Compound  Space group  Case  Method  Volume per atom [Å3/atom]
Y4P3Bi  Pm-3m, cubic  at 0.5 GPa  SOGGA  23.7
ZnHg4Se2Te3  C2/m, monoclinic  -  PBEsol  24.7
Mn2Pd4SiGe  Amm2, orthorhombic  spins alternating (100) planes  PBEsol  14.4
C2N2Te3  Pnma, orthorhombic  -  r²SCAN+D3(BJ)  25.6
Zn4Sn2S3Se3  Cm  -  PBEsol  26.6
Nb5W  Cmmm, orthorhombic  -  TM  17.4
TiMo7  Cmmm, orthorhombic  -  EAM (force field)  15.8
Mo4AuGeC2  P-6m2  -  MACE-MPA-0 (machine-learned potential)  13.3